Computed values

* tetragonal Cu2SiSe4 (I-42m): r2SCAN+SOC density of states within about 0.2 eV of the Fermi level 0.785 states/eV per atom
* monoclinic Ag2GaAl6 (C2/m), (100)-oriented surface, thickness t = 12.7 Å: r²SCAN density of states within about 0.2 eV of the Fermi level 0.427 states/eV per atom
* tetragonal Ba3Mg2Zn (P4/mmm), (101)-oriented surface, thickness t = 11.7 Å: vdW-DF2 density of states within about 0.2 eV of the Fermi level 1.054 states/eV per atom
* tetragonal ZrTi2Ru3 (P4/mmm): GGA-PBEsol density of states within about 0.2 eV of the Fermi level 0.281 states/eV per atom, shear modulus (Hill average) 98.44 GPa, Young's modulus (Hill average) 256.9 GPa, elastic constant C11 401.9 GPa, elastic constant C12 116.2 GPa, elastic constant C13 136.7 GPa
* hexagonal TaMo2CN2 (P-6m2), (11-20)-oriented surface, thickness t = 7.2 Å: r2SCAN+SOC density of states within about 0.2 eV of the Fermi level 0.471 states/eV per atom
* rhombohedral Ca4PdAu2Ag (R-3m): r²SCAN density of states within about 0.2 eV of the Fermi level 0.620 states/eV per atom
* tetragonal YZrGe (I4/mmm): GGA-PBEsol density of states within about 0.2 eV of the Fermi level 1.095 states/eV per atom, shear modulus (Hill average) 46.16 GPa, Young's modulus (Hill average) 118.7 GPa, elastic constant C11 124.3 GPa, elastic constant C12 91.17 GPa, elastic constant C13 53.95 GPa
* monoclinic Y2RhSn (P21/m), (100)-oriented surface, thickness t = 11.6 Å: r2SCAN+SOC density of states within about 0.2 eV of the Fermi level 0.680 states/eV per atom
* tetragonal NbW2Mo4 (I4mm), (110)-oriented surface, thickness t = 11.1 Å: r²SCAN (remark: doubtful) density of states within about 0.2 eV of the Fermi level 0.676 states/eV per atom
* hexagonal YPt2Sn (P63/mmc): SOGGA density of states within about 0.2 eV of the Fermi level 0.443 states/eV per atom
* tetragonal Sc5Ir4Pd (P4/mmm): DFT-LDA (remark: doubtful) density of states within about 0.2 eV of the Fermi level 0.283 states/eV per atom
* Ta5W4Ru, slab model of the (110) surface, approximately 9 Å thick, with Cu on the outermost Ru sites: GGA-PBEsol density of states within about 0.2 eV of the Fermi level 0.791 states/eV per atom
* tetragonal BaPt2Zn2 (I4/mmm), (100)-oriented surface, thickness t = 10.8 Å: r2SCAN+SOC (remark: doubtful) density of states within about 0.2 eV of the Fermi level 0.363 states/eV per atom
* Hf4Se, (100) film, about 8 Å thick, with Sn for the outermost Hf: WC density of states within about 0.2 eV of the Fermi level 0.990 states/eV per atom
* tetragonal PrCu2Si2 (I4/mmm), (100)-oriented surface, thickness t = 6.0 Å: GGA-PBEsol density of states within about 0.2 eV of the Fermi level 1.585 states/eV per atom, spin polarisation near the Fermi level 75.64 %, largest spin moment on one atom 2.138 μB
* hexagonal HfRh3Ge2 (P63/mmc), (10-10)-oriented surface, thickness t = 3.7 Å: mTASK density of states within about 0.2 eV of the Fermi level 0.660 states/eV per atom
* Nb2MoGe6 (C222), (001) surface, 13.4 Å film: DFT-LDA density of states within about 0.2 eV of the Fermi level 0.593 states/eV per atom
* cubic VCrIrSi (F-43m), (110)-oriented surface, thickness t = 6.2 Å: r²SCAN (remark: doubtful) density of states within about 0.2 eV of the Fermi level 0.537 states/eV per atom, spin polarisation near the Fermi level -27.58 %, largest spin moment on one atom 3.305 μB
* Mg3RhCu2, (110) film, about 9 Å thick, with In for the outermost Mg: HSEsol (remark: doubtful) density of states within about 0.2 eV of the Fermi level 0.292 states/eV per atom
* Sc2Ni6Si, slab model of the (0001) surface, ca. 11 Å thick, in the ordered crystal's own setting, outermost Ni sites occupied by Pt: rev-vdW-DF2 density of states within about 0.2 eV of the Fermi level 0.460 states/eV per atom
* tetragonal Ca4Al2N (I41/amd), (110)-oriented surface, thickness t = 8.5 Å: r²SCAN density of states within about 0.2 eV of the Fermi level 0.396 states/eV per atom
* hexagonal Cu3Sn (P63/mmc), (11-20)-oriented surface, thickness t = 11.0 Å: GGA-PBEsol density of states within about 0.2 eV of the Fermi level 0.373 states/eV per atom
* rhombohedral Sc4RhInGa2 (R-3m), (11-20)-oriented surface, thickness t = 7.1 Å: HSE density of states within about 0.2 eV of the Fermi level 0.584 states/eV per atom
* trigonal CaScPt2Ga2 (P-3m1), (11-20)-oriented surface, thickness t = 8.7 Å: HSE density of states within about 0.2 eV of the Fermi level 0.470 states/eV per atom
* Ca3MnGa3Ge2, slab model of the (10-10) surface, ca. 12 Å thick, in the ordered crystal's own setting, outermost Ca sites occupied by Sr: r²SCAN density of states within about 0.2 eV of the Fermi level 0.386 states/eV per atom, spin polarisation near the Fermi level -16.71 %, largest spin moment on one atom 3.928 μB
* Ag2Cu5 (R-3m), (0001) surface, 14.8 Å film: vdW-DF-cx density of states within about 0.2 eV of the Fermi level 0.294 states/eV per atom
* rhombohedral Mg3VRh4 (R-3m), (10-10)-oriented surface, thickness t = 5.0 Å: HSE density of states within about 0.2 eV of the Fermi level 0.458 states/eV per atom
* trigonal Ba6NiCu (P-31c), (11-20)-oriented surface, thickness t = 7.6 Å: GGA-PBEsol density of states within about 0.2 eV of the Fermi level 1.051 states/eV per atom
* orthorhombic VWMoGe6 (Fmm2): r²SCAN density of states within about 0.2 eV of the Fermi level 0.366 states/eV per atom
* tetragonal Mg2Sc2Ir4B (I4/mmm): HSE12s density of states within about 0.2 eV of the Fermi level 0.201 states/eV per atom
* orthorhombic Mg3Y2Co2 (Cmmm), (100)-oriented surface, thickness t = 7.4 Å: r²SCAN density of states within about 0.2 eV of the Fermi level 0.905 states/eV per atom
* BaCu2Ga5 (Immm), (010) surface, 7.1 Å film: HSE12s density of states within about 0.2 eV of the Fermi level 0.301 states/eV per atom